Calculated properties

Compound	System	Functional	Remark	Result
wurtzite Al<sub>0.67</sub>Sc<sub>0.33</sub>N co-doped with Ca on 2.08% of cation sites and O on 2.08% of anion sites	stress-free, one quasi-random Al31Sc16CaN47O cell, single domain	DFT-r2SCAN	not checked against measurements	piezoelectric constant e33 2.58 C/m²; piezoelectric constant e31 -0.72 C/m²; piezoelectric constant e15 -0.24 C/m²; piezoelectric constant e31,f of a clamped film -2.42 C/m²
gaseous Sn(NMe2)	name: (dimethylamido)tin	ωB97M-V without VV10//ωB97X-D3(BJ)	-	dipole moment 0.78 D
β-Ga<sub>2</sub>O<sub>3</sub>(010) slab with a fluorinated surface holding 11.6 F per nm²	reaction Ga* + 3 F* + C2H6(g) → Ga vacancy + GaF2(C2H5)(g) + HF(g) at a top Ga atom (originally bonded to 3 F and 2 O), 1.37 nm² cell	rev-vdW-DF2//r²SCAN+rVV10	r2SCAN+rVV10 missed its lab check on which materials etch; the surface is metastable, as it has a lower form	overall reaction energy per atom removed 4.48 eV
amorphous Si<sub>3</sub>N<sub>4</sub> surface with 4.3 NH<sub>2</sub> nm⁻² and 4.3 NH nm⁻²	reaction Ru(C6H6)(chd) → Ru(C6H6)* + chd (Ru(C6H6)(chd) = (benzene)(1,3-cyclohexadiene)ruthenium) at a full inhibitor layer of acetic acid (bound by AcOH + NH2* → C2H3O2* + NH3; 4.3 per nm²), less one molecule per cell,, 1.16 nm² cell	r²SCAN+rVV10	not checked against measurements; its edge-sharing tetrahedra may be unusually reactive; one patch of a glass that a learned potential made; the slab has a lower form	reaction energy (from the separated reactants to the separated products) 1.91 eV